r2SCAN + transition-state theory predicts that interstitial H in amorphous InGaZnO4 of low density (4.75 g/cm³) (mean over samples) (remark: a learned potential made the glass; the activation energy is too high, to judge by measurements) has a log10 of the defect's diffusivity in cm²/s (charge +1, at 100 °C) of -19.6, a log10 of the defect's diffusivity in cm²/s (charge +1, at 200 °C) of -15.8, a log10 of the defect's diffusivity in cm²/s (charge +1, at 300 °C) of -13.4 and a log10 of the defect's diffusivity in cm²/s (charge +1, at 400 °C) of -11.6.
HISS + transition-state theory with r2SCAN prefactors predicts that interstitial H in amorphous In-Ga-Sn-Zn oxide (In:Ga:Sn:Zn = 2:1:1:2) (145-atom sample no. 3) (remark: a learned potential made the glass; the activation energy is too high, to judge by measurements on In-Ga-Zn oxides) has a log10 of the defect's diffusivity in cm²/s (at 100 °C, Fermi level at the conduction band minimum, with trapping at charge -1) of -16.9, a log10 of the defect's diffusivity in cm²/s (at 200 °C, Fermi level at the conduction band minimum, with trapping at charge -1) of -13.6, a log10 of the defect's diffusivity in cm²/s (at 300 °C, Fermi level at the conduction band minimum, with trapping at charge -1) of -11.4 and a log10 of the defect's diffusivity in cm²/s (at 400 °C, Fermi level at the conduction band minimum, with trapping at charge -1) of -9.9.